Computed values

## NbMnGe (#189)
r²SCAN results
net magnetic moment: 0.00 μB per atom

## TaNb<sub>2</sub>Se<sub>6</sub> (#12)
r2SCAN+rVV10 results
net magnetic moment: 0.00 μB per atom